Computed values

hybrid DFT (HSE06) predicts that In-site Mg complexed with a F interstitial in bixbyite diindium trioxide [Ia$\bar{3}$] (charge -1, spin 1/2, on the In site with 6 O at a mean 2.18 Å, about C1 symmetry, nucleus: In with 6 O at 2.15 to 2.28 Å and 1 F at 2.16 Å, 2.18 Å from the atom with the most spin) (remark: a lower, rearranged state exists; the isotropic part lacks core polarization) has a principal ¹¹⁵In hyperfine coupling constant of smallest magnitude of -78.1 MHz, an intermediate-magnitude principal value of the ¹¹⁵In hyperfine tensor of -79.4 MHz and a largest-magnitude principal component of the indium-115 hyperfine interaction of -83.8 MHz.